DFT results

[HSE06] sulvanite-type Cu3NbS4, nonmagnetic calculation: E_form = -0.74 eV per atom
[r2SCAN] Mn9Al (P4/mmm): E_form = -0.05 eV per atom
[r2SCAN+rVV10] LiBi3O3SIF (P21/m): E_form = -1.48 eV per atom
[LDA] Hf5In7Ga5Sn3 (F222): E_form = -0.27 eV per atom
[r2SCAN+rVV10] BaGe2Se5 (Fd-3m): E_form = -0.86 eV per atom
[r2SCAN0] Ba24HgHf5O34(O2) (P1): E_form = -2.95 eV per atom
[r2SCAN] Ta3WNi2N (P4mm): E_form = -0.38 eV per atom
[HSE06] PbGe7O16 (C2), no spin: E_form = -1.52 eV per atom
[r2SCAN] Ni15CuSb4 (P4/mmm): E_form = -0.07 eV per atom
[r2SCAN] Mn5Ge4O18 (P-42_1m): E_form = -1.92 eV per atom
[r2SCAN+rVV10] Bi3SbS6 (P2_1/m): E_form = -0.39 eV per atom
[r2SCAN+rVV10] NbV3O10 (P-4m2): E_form = -2.52 eV per atom
[r2SCAN] Zr3Ni3Sb4 (I-43d): E_form = -0.72 eV per atom
[r2SCAN] Sc8Zr4Co2RuSnSi2 (Immm): E_form = -0.48 eV per atom
[HSEsol] Sr12Mg2ZrAs8Te4 (P2): E_form = -1.41 eV per atom
[r2SCAN+rVV10] Sr3AlO4F (Pnma): E_form = -3.40 eV per atom
[r2SCAN] AgMg6AlSn8(BO3)16 (R-3): E_form = -2.43 eV per atom
[r2SCAN+rVV10] BiSc2SbO8 (P2/c): E_form = -2.41 eV per atom
[r2SCAN] Cu3Ge (I4/mmm): E_form = 0.04 eV per atom
[r2SCAN] LiTaB3 (R-3m): E_form = -0.56 eV per atom
[r2SCAN] Si39C41 (I-4m2): E_form = -0.25 eV per atom
[r2SCAN] KVF6 (R-3m): E_form = -3.09 eV per atom
[r2SCAN] ZnB12C2 (Imma): E_form = -0.03 eV per atom
[r2SCAN] YOs2B2 (P4/nmm): E_form = -0.23 eV per atom
[r2SCAN] LiTi5Sb3 (P63/mcm): E_form = -0.48 eV per atom
[r2SCAN+rVV10] KYHgTe3 (Cmcm): E_form = -1.15 eV per atom
[r2SCAN] Li2Cu2SiTe3Se (Pnma): E_form = -0.51 eV per atom
[r2SCAN+U] K3MoO5 (I4/mcm): E_form = -1.90 eV per atom
[r2SCAN] BaPbAlTaO6 (F-43m): E_form = -2.87 eV per atom
[r2SCAN] FeRuAl4 (F222): E_form = -0.46 eV per atom
[r2SCAN+rVV10] K8Mg7InOF23 (P4mm): E_form = -3.49 eV per atom
[r2SCAN] HfPt2 (Fm-3m): E_form = -0.80 eV per atom